Computed values

Task: estimate the transition-state theory with Eckart tunneling on PW6B95-D3(BJ)//ωB97X-D3(BJ) result for the gas-phase insertion RhCl3 + SiH2 → Rh(SiH2Cl)Cl2 (remark: the same calculation in ωB97M-V missed its lab check on rates; in ωB97M-V at 300 °C it's limited by collisions, so only an upper bound; a ground state's spin is unsure; needs a change of spin, so may be far slower; overstated, as the saddle lies below the reactants; may be far slower at low pressure).
Answer: log10 of the high-pressure-limit rate constant (cm³ molecule⁻¹ s⁻¹) for the singlet pathway at 100 °C -9.4, log10 of the high-pressure-limit rate constant (cm³ molecule⁻¹ s⁻¹) for the singlet pathway at 200 °C -9.3, log10 of the high-pressure-limit rate constant (cm³ molecule⁻¹ s⁻¹) for the singlet pathway at 300 °C -9.3 and log10 of the high-pressure-limit rate constant (cm³ molecule⁻¹ s⁻¹) for the singlet pathway at 400 °C -9.2

Q: What does transition-state theory with Eckart tunneling on PW6B95-D3(BJ)//ωB97X-D3(BJ) give for the ligand-exchange pathway from MoCl₄ + Zn(C₂H₅)₂ to Mo(C₂H₅)Cl₃ + Zn(C₂H₅)Cl in the gas phase (remark: not checked against measurements; a lower saddle may exist; overstated, as the saddle lies below the reactants)?
A: The log10 of the bimolecular rate constant in cm³/(molecule·s) at 100 °C (high-pressure limit) is -13.9, the log10 of the bimolecular rate constant in cm³/(molecule·s) at 200 °C (high-pressure limit) is -14.2, the log10 of the bimolecular rate constant in cm³/(molecule·s) at 300 °C (high-pressure limit) is -14.4 and the log10 of the bimolecular rate constant in cm³/(molecule·s) at 400 °C (high-pressure limit) is -14.5.

Task: estimate the transition-state theory with Eckart tunneling on CCSD(T)//ωB97X-D3(BJ) result for the homogeneous gas reaction WOF₄ + BH₃ → WH(BH₂O)F₄ (addition route) (remark: not checked against measurements; overstated, as the saddle lies below the reactants; may be far slower at low pressure; its basis overbinds saddles with such heavy atoms, so the barrier is probably too low).
Answer: log10 of the bimolecular rate constant in cm³/(molecule·s) at 100 °C (high-pressure limit) -14.9, log10 of the bimolecular rate constant in cm³/(molecule·s) at 200 °C (high-pressure limit) -14.5, log10 of the bimolecular rate constant in cm³/(molecule·s) at 300 °C (high-pressure limit) -14.2 and log10 of the bimolecular rate constant in cm³/(molecule·s) at 400 °C (high-pressure limit) -14.0

Q: What does transition-state theory with Eckart tunneling on CCSD(T)//ωB97X-D3(BJ) give for the gas-phase conversion of AlF₃ to Al(SiCl₃)F₂ via silylation by SiHCl₃ with release of HF (remark: not checked against measurements)?
A: The log10 of the bimolecular rate constant in cm³/(molecule·s) at 100 °C (high-pressure limit) is -39.7, the log10 of the bimolecular rate constant in cm³/(molecule·s) at 200 °C (high-pressure limit) is -34.2, the log10 of the bimolecular rate constant in cm³/(molecule·s) at 300 °C (high-pressure limit) is -30.7 and the log10 of the bimolecular rate constant in cm³/(molecule·s) at 400 °C (high-pressure limit) is -28.2.

Q: What does transition-state theory with Eckart tunneling on PW6B95-D3(BJ)//ωB97X-D3(BJ) give for the gas-phase ligand exchange WH2Cp2 + AlH3 → WH3Cp + AlH2Cp (remark: not checked against measurements; in ωB97M-V at 300 °C it's limited by the products' separation, so only an upper bound; a ground state's spin is unsure; one step's saddle wasn't found in DFT; needs a change of spin, so may be far slower; strong spin-orbit coupling is left out)?
A: The log10 of the high-pressure-limit rate constant (cm³ molecule⁻¹ s⁻¹) for the singlet pathway at 100 °C is -40.2, the log10 of the high-pressure-limit rate constant (cm³ molecule⁻¹ s⁻¹) for the singlet pathway at 200 °C is -32.7, the log10 of the high-pressure-limit rate constant (cm³ molecule⁻¹ s⁻¹) for the singlet pathway at 300 °C is -27.8 and the log10 of the high-pressure-limit rate constant (cm³ molecule⁻¹ s⁻¹) for the singlet pathway at 400 °C is -24.3.

Q: What does transition-state theory with Eckart tunneling on PW6B95-D3(BJ)//ωB97X-D3(BJ) give for the gas-phase ligand exchange MoO2Cl2 + Al(N(CH3)2)3 → MoO2(N(CH3)2)Cl + Al(N(CH3)2)2Cl (remark: not checked against measurements; overstated, as the saddle lies below the reactants; the pair may be trapped as a complex)?
A: The log10 of the bimolecular rate constant in cm³/(molecule·s) at 100 °C (high-pressure limit) is -9.7, the log10 of the bimolecular rate constant in cm³/(molecule·s) at 200 °C (high-pressure limit) is -10.7, the log10 of the bimolecular rate constant in cm³/(molecule·s) at 300 °C (high-pressure limit) is -11.6 and the log10 of the bimolecular rate constant in cm³/(molecule·s) at 400 °C (high-pressure limit) is -12.3.

Task: estimate the transition-state theory with Eckart tunneling on PW6B95-D3(BJ)//ωB97X-D3(BJ) result for the gas-phase oxidative addition Mo(CH2CHCH2)Cp(CO) + Si2H6 → Mo(CH2CHCH2)(SiH3)2Cp(CO) (remark: the same calculation in ωB97M-V missed its lab check on rates; part of the path wasn't followed, so the barrier may be higher; overstated, as the saddle lies below the reactants; may be far slower at low pressure).
Answer: log10 of the bimolecular rate constant in cm³/(molecule·s) at 100 °C (high-pressure limit) -13.8, log10 of the bimolecular rate constant in cm³/(molecule·s) at 200 °C (high-pressure limit) -14.1, log10 of the bimolecular rate constant in cm³/(molecule·s) at 300 °C (high-pressure limit) -14.3 and log10 of the bimolecular rate constant in cm³/(molecule·s) at 400 °C (high-pressure limit) -14.4

Task: estimate the transition-state theory with Eckart tunneling on ωB97M-V//ωB97X-D3(BJ) result for the gas-phase protolysis Ru(C2H5)Cp(CO)2 + N2H4 → Ru(NH2NH)(C2H5)(CO)2 + CpH (remark: this method missed its lab check on rates; part of the path wasn't followed, so the barrier may be higher).
Answer: log10 of the bimolecular rate constant in cm³/(molecule·s) at 100 °C (high-pressure limit) -31.3, log10 of the bimolecular rate constant in cm³/(molecule·s) at 200 °C (high-pressure limit) -27.9, log10 of the bimolecular rate constant in cm³/(molecule·s) at 300 °C (high-pressure limit) -25.7 and log10 of the bimolecular rate constant in cm³/(molecule·s) at 400 °C (high-pressure limit) -24.1

Q: What does transition-state theory with Eckart tunneling on PW6B95-D3(BJ)//ωB97X-D3(BJ) give for the homogeneous gas reaction VOCl₃ + SiH₄ → V(SiH₃)(OH)Cl₃ (addition route) (remark: not checked against measurements; may be far slower at low pressure)?
A: The log10 of the bimolecular rate constant in cm³/(molecule·s) at 100 °C (high-pressure limit) is -35.6, the log10 of the bimolecular rate constant in cm³/(molecule·s) at 200 °C (high-pressure limit) is -31.0, the log10 of the bimolecular rate constant in cm³/(molecule·s) at 300 °C (high-pressure limit) is -28.0 and the log10 of the bimolecular rate constant in cm³/(molecule·s) at 400 °C (high-pressure limit) is -25.7.

Task: estimate the transition-state theory with Eckart tunneling on ωB97M-V//ωB97X-D3(BJ) result for the gas-phase reaction WCl5 + SiH(OSiH3)3 → W(Si(OSiH3)3)Cl4 + HCl (second reactant: a molecular model of a hydride; surface modeled: silica) (remark: not checked against measurements; another of the model's groups binds in the highest saddle, which may lie too low; strong spin-orbit coupling is left out).
Answer: log10 of the bimolecular rate constant in cm³/(molecule·s) at 100 °C (high-pressure limit) -29.2, log10 of the bimolecular rate constant in cm³/(molecule·s) at 200 °C (high-pressure limit) -26.3, log10 of the bimolecular rate constant in cm³/(molecule·s) at 300 °C (high-pressure limit) -24.3 and log10 of the bimolecular rate constant in cm³/(molecule·s) at 400 °C (high-pressure limit) -22.9

Q: What does transition-state theory with Eckart tunneling on r2SCAN-D4//ωB97X-D3(BJ) give for the gas-phase addition MoOF4 + H2 → MoH(OH)F4 (remark: not checked against measurements; may be far slower at low pressure)?
A: The log10 of the bimolecular rate constant in cm³/(molecule·s) at 100 °C (high-pressure limit) is -40.5, the log10 of the bimolecular rate constant in cm³/(molecule·s) at 200 °C (high-pressure limit) is -34.5, the log10 of the bimolecular rate constant in cm³/(molecule·s) at 300 °C (high-pressure limit) is -30.6 and the log10 of the bimolecular rate constant in cm³/(molecule·s) at 400 °C (high-pressure limit) is -27.7.

Q: What does transition-state theory with Eckart tunneling on ωB97M-V//ωB97X-D3(BJ) give for the gas-phase abstraction AlH(CH3)2 + H → Al(CH3)2 + H2 (remark: in ωB97M-V at 300 °C it's limited by collisions, so only an upper bound; overstated, as the saddle lies below the reactants)?
A: The log10 of the bimolecular rate constant in cm³/(molecule·s) at 100 °C (high-pressure limit) is -8.7, the log10 of the bimolecular rate constant in cm³/(molecule·s) at 200 °C (high-pressure limit) is -8.7, the log10 of the bimolecular rate constant in cm³/(molecule·s) at 300 °C (high-pressure limit) is -8.8 and the log10 of the bimolecular rate constant in cm³/(molecule·s) at 400 °C (high-pressure limit) is -9.1.